Computed values

Calculations on delta-manganese orthogermanate (300 K) with r²SCAN+U yield a lattice heat conductivity of 8.7 W/m·K, a lattice thermal conductivity κ_pure of isotopically pure material of 8.7 W/m·K, a lattice thermal conductivity at a grain size of 100 nm of 6.4 W/m·K, a thermal diffusivity of the lattice of 2.8 mm²/s, a constant-volume volumetric heat capacity ρc_v of 3.12 MJ/(m³ K) and a heat-capacity-weighted anharmonic phonon linewidth as a percentage of frequency of 2.3.
Calculations on alpha-boron suboxide (600 K) with DFT (r2SCAN) yield a κ_L,a of 84 W/m·K, a κ_L along b of 84 W/m·K and a c-axis phonon thermal conductivity k_ph of 64 W/m·K.
With r²SCAN+rVV10, we obtain for BaMn₂Bi₂ (I4/mmm) (300 K) a lattice heat conductivity of 1.7 W/m·K, a lattice thermal conductivity κ_pure of isotopically pure material of 1.7 W/m·K, a lattice thermal conductivity at a grain size of 100 nm of 1.2 W/m·K, a thermal diffusivity of the lattice of 1.2 mm²/s, a constant-volume volumetric heat capacity ρc_v of 1.38 MJ/(m³ K) and a heat-capacity-weighted anharmonic phonon linewidth as a percentage of frequency of 1.7.
With DFT (r2SCAN), we obtain for Ti2Fe3Sb2 (R3m) (at 300 K) a lattice heat conductivity of 10 W/m·K, a lattice thermal conductivity κ_pure of isotopically pure material of 10 W/m·K, a lattice thermal conductivity at a grain size of 100 nm of 6.7 W/m·K, a thermal diffusivity of the lattice of 4.1 mm²/s, a constant-volume volumetric heat capacity ρc_v of 2.50 MJ/(m³ K) and a heat-capacity-weighted anharmonic phonon linewidth as a percentage of frequency of 0.48.